First-principles data

Formula & Symmetry & System & expt. & Method & Remark & Result \\
\hline
Ag2TlAsS4 & I222 & (010) surface, 13.6 Å film & - & DFT-r2SCAN & doubtful: the cells may differ in a second way, such as a distortion that only some of them made, so their differences needn't come from the stated change & ionisation energy 5.46 eV \\
ZrTiO4 (100) & P-421m, tetragonal & 7.1 Å thick & - & HSE12 & - & E_vac − E_CBM 4.13 eV \\
Rb2MgSnTe4 & I-42m, tetragonal & - & - & SCAN & - & hole effective mass m_h* harmonically averaged over directions 0.743 m0 \\
Ag2SnTiS4 (110) & Pmn21, orthorhombic & 10.5 Å thick & - & r2SCAN+D3(BJ) & - & ionisation energy 5.69 eV \\
cinnabar (HgS) & - & - & a = 4.149, c = 9.495 Å (α, cinnabar) & r2SCAN+rVV10 & - & a-axis lattice constant 4.161 Å; unit-cell edge length c 9.534 Å \\
Fr2LuAgBr6 & I4/mmm, tetragonal & substitutional S on the Br site, 1/18 substitution & - & SCAN+rVV10 & doubtful: it includes the strain energy of another functional's geometry & energy of substitution 2.60 eV \\
Ba4Pb2Bi5 & P2/m, monoclinic & - & - & HISS & - & computed bandgap energy 0.00 eV \\
KOsOCl4 & C2/m & sheet, 1 layer & - & DFT-r2SCAN & doubtful & magnetic moment per atom 0.07 μB per atom \\
HoH2O2Cl & P21/m, monoclinic & - & - & DFT-PBEsol & - & shortest interatomic distance 0.982 Å \\
Ge5Si11 & Cm, monoclinic & substitutional B on the Si site (site 11 of 11), 1/22 substitution & - & DFT-HSE06 & doubtful: the cell isn't fully relaxed & energy of substitution 1.22 eV \\
MnCoAlB2 (010) & Amm2, orthorhombic & 7.2 Å thick & - & DFT-PBEsol & - & mean nearest-neighbor separation 1.976 Å; slab thickness d between the centres of the outermost atoms 5.844 Å; shortest interatomic distance 1.734 Å \\
Ru2PtCuAl2 & Cmmm, orthorhombic & - & - & MACE-MPA-0 (machine-learned potential) & without LO-TO splitting & highest-frequency Γ mode without LO–TO splitting 299 cm⁻¹ \\
TaWSe4 & P-6m2, hexagonal & - & - & DFT (LDA) & - & density of electronic states g(E) within roughly 0.4 eV on either side of the Fermi level 0.378 states/eV per atom \\
CsCu2Cl2I (100) & P21/m, monoclinic & 21.2 Å thick & - & GAM & - & ionisation energy 4.52 eV \\
BiSbSSe2 & Pm, monoclinic & - & - & BEEF-vdW & - & computed bandgap energy 0.70 eV \\
Ta5Mo4Ni (110) & P4/mmm, tetragonal & 9.0 Å thick & - & vdW-DF2 & - & density of electronic states g(E) within roughly 0.2 eV on either side of the Fermi level 0.845 states/eV per atom \\